Calculated properties

Ti3InN in Cmmm, B substituting for N, 1 in 6; DFT (r2SCAN); mean density of states in a window of roughly ±0.4 eV centred on E_F 0.637 states/eV per atom
rhombohedral BaCoF₆ in R3̄m, #166, neutral barium vacancy (V_Ba), 32-atom cell; DFT-PBEsol; mean density of states in a window of roughly ±0.4 eV centred on E_F 0.522 states/eV per atom; spin polarization near the Fermi level -97.76 %; total magnetization of the cell 6 μ_B; largest single-site spin moment (m_max) 1.040 μ_B
triclinic Pt₄Cu₅Al in P1̄, #2, lithium substituting for copper (Li_Cu) (next to 2 Al, 6 Cu and 4 Pt), 1 in 15; DFT (r2SCAN); mean density of states in a window of roughly ±0.4 eV centred on E_F 0.351 states/eV per atom
tetragonal Ti₆Ru₄CuRh in I4/mmm, #139; vdW-DF-C09; mean density of states in a window of roughly ±0.4 eV centred on E_F 0.602 states/eV per atom
cubic NaReF₆ in Fm3̄m, #225; optB88-vdW; mean density of states in a window of roughly ±0.4 eV centred on E_F 0.519 states/eV per atom; spin polarization near the Fermi level 99.82 %; largest single-site spin moment (m_max) 1.404 μ_B
tetragonal BaInAuGe₂ in I4mm, #107, gallium substituting for germanium (Ga_Ge), 1 in 10; DFT (r2SCAN); mean density of states in a window of roughly ±0.4 eV centred on E_F 0.359 states/eV per atom
tetragonal CaZn₃Ga in I4mm, #107, lead substituting for gallium (Pb_Ga), 1 in 5; DFT (r2SCAN); mean density of states in a window of roughly ±0.4 eV centred on E_F 0.369 states/eV per atom
cubic ScTaCr₄ in F4̄3m, #216, neutral scandium vacancy (V_Sc), 24-atom cell; DFT (r2SCAN); mean density of states in a window of roughly ±0.4 eV centred on E_F 0.987 states/eV per atom
rhombohedral Sc₂Ir₃Sn₂ in R3m, #160; hybrid DFT (HSE06); mean density of states in a window of roughly ±0.4 eV centred on E_F 0.275 states/eV per atom
monoclinic YbCuAl₂ in C2/m, #12, neutral aluminum on the ytterbium site (Al_Yb) (20-fold site), 36-atom cell; DFT (r2SCAN); mean density of states in a window of roughly ±0.4 eV centred on E_F 0.364 states/eV per atom
monoclinic Mg₅Rh₆Cu in C2/m, #12, gold substituting for rhodium (Au_Rh) (next to 2 Cu, 6 Mg and 6 Rh), 1 in 12; HSE03; mean density of states in a window of roughly ±0.4 eV centred on E_F 0.465 states/eV per atom
Sc3Ru2Co in C2/m, Mo substituting for Ru, 1 in 8; HSE12s; mean density of states in a window of roughly ±0.4 eV centred on E_F 0.448 states/eV per atom
face-centered cubic Au; mBEEF; mean density of states in a window of roughly ±0.4 eV centred on E_F 0.268 states/eV per atom
monoclinic LaY₅As₆ in C2/m, #12; HISS; mean density of states in a window of roughly ±0.4 eV centred on E_F 0.040 states/eV per atom
A15 V3Pt in Pm-3n; OFR2; mean density of states in a window of roughly ±0.4 eV centred on E_F 1.187 states/eV per atom
monoclinic Sc₂Hf₃NbN₆ in C2/m, #12; hybrid DFT (HSE06); mean density of states in a window of roughly ±0.4 eV centred on E_F 0.203 states/eV per atom
Cu3Au-type VPt₃, nickel substituting for platinum (Ni_Pt), 1 in 24; DFT-PBEsol; mean density of states in a window of roughly ±0.4 eV centred on E_F 1.016 states/eV per atom; spin polarization near the Fermi level 67.11 %; total magnetization of the cell 9.955 μ_B; largest single-site spin moment (m_max) 1.482 μ_B
monoclinic BaMg₄In₈ in C2/m, #12; GAM; mean density of states in a window of roughly ±0.4 eV centred on E_F 0.418 states/eV per atom
orthorhombic V₂FeGa in Ama2, #40, neutral iron on the vanadium site (Fe_V) (site 1 of 2), 32-atom cell; DFT-PBEsol; mean density of states in a window of roughly ±0.4 eV centred on E_F 0.779 states/eV per atom
cubic Ti₂Ni in Fd3̄m, #227; r²SCAN+rVV10; mean density of states in a window of roughly ±0.4 eV centred on E_F 1.219 states/eV per atom
cubic HfZr₃N in Pm3̄m, #221; AM05; mean density of states in a window of roughly ±0.4 eV centred on E_F 0.867 states/eV per atom
monoclinic Y₄SiSbTe₂ in P2/m, #10, phosphorus substituting for tellurium (P_Te) (site 2 of 2), 8.33% P; DFT-PBEsol; mean density of states in a window of roughly ±0.4 eV centred on E_F 0.262 states/eV per atom
tetragonal ThOsSi₃ in I4mm, #107, neutral silicon vacancy (V_Si) (5-fold site), 25-atom cell; r²SCAN-L; mean density of states in a window of roughly ±0.4 eV centred on E_F 0.349 states/eV per atom
Ti2TaGe in P4/mmm, In substituting for Ge, 1 in 8; r²SCAN+SOC; mean density of states in a window of roughly ±0.4 eV centred on E_F 0.800 states/eV per atom
cubic MgZrAuIn in F4̄3m, #216; SOGGA (remark: doubtful: the average over energy may be far from the value at the Fermi level itself, and can even change the other way); mean density of states in a window of roughly ±0.4 eV centred on E_F 0.662 states/eV per atom
NbWMo2 in P4/mmm, neutral H interstitial, 32-atom cell; HISS; mean density of states in a window of roughly ±0.4 eV centred on E_F 0.355 states/eV per atom
Rh5GaS8 in F222, Se substituting for S (next to 1 Ga and 3 Rh), 1 in 16; DFT-PBEsol; mean density of states in a window of roughly ±0.4 eV centred on E_F 0.428 states/eV per atom
triclinic MgV₄O₁₀ in P1̄, #2, neutral vanadium vacancy (Vac_V) (4-fold site), 30-atom cell; DFT-PBEsol; mean density of states in a window of roughly ±0.4 eV centred on E_F 0.024 states/eV per atom; spin polarization near the Fermi level -17.38 %; total magnetization of the cell 1 μ_B; largest single-site spin moment (m_max) 0.517 μ_B
cubic Ba₇Ca in Fm3̄m, #225, lithium substituting for calcium (Li_Ca), 1 in 4; DFT-PBEsol; mean density of states in a window of roughly ±0.4 eV centred on E_F 1.660 states/eV per atom
hexagonal Zr₆FeGa₂ in P6̄2m, #189, lead substituting for gallium (Pb_Ga), 1 in 6; HISS; mean density of states in a window of roughly ±0.4 eV centred on E_F 0.760 states/eV per atom
triclinic CaV₄O₈ in P1, #1; hybrid DFT (HSE06); mean density of states in a window of roughly ±0.4 eV centred on E_F 0.002 states/eV per atom; largest single-site spin moment (m_max) 1.606 μ_B
AlB2-type HfB2 in P6/mmm, Ir substituting for Hf, 1 in 8; DFT-PBEsol; mean density of states in a window of roughly ±0.4 eV centred on E_F 0.202 states/eV per atom